1. GaP (Cmc21): r²SCAN bulk modulus 88 GPa [measured: GaP (cubic, F-43m): bulk modulus = 89 GPa]
2. CdPb$_3$S$_6$Sn$_2$ (Pm), at p = 3 GPa: HSEsol theoretical band gap 0.00 eV
3. Ba2ScBiO6 (R-3), +2% biaxial strain in the (0001) plane, other dimensions held: r²SCAN (remark: doubtful) energy relative to the unstrained cell 10.78 meV/atom, mean in-plane stress, positive in tension 6.004 GPa
4. ScAu4In (Cmmm): BLYP theoretical band gap 0.00 eV
5. YNi4Ge (Cmmm): r²SCAN lowest optical phonon at the zone centre (negative if imaginary) 108.3 cm⁻¹
6. SrCaHf2N4 (P4mm), -0.8% biaxial strain in the (001) plane: r2SCAN+D3(BJ) lowest optical phonon at the zone centre (negative if imaginary) -34.78 cm⁻¹, mean electronic relative permittivity 6.007, long-wavelength refractive index (mean over directions) 2.451, birefringence (extraordinary less ordinary index) 0.036
7. CaCoSn (P4/nmm): HSE06 net moment 0.63 μB per atom
8. MgCd3S3Se (P3m1): SCAN volume 25.4 Å³ per atom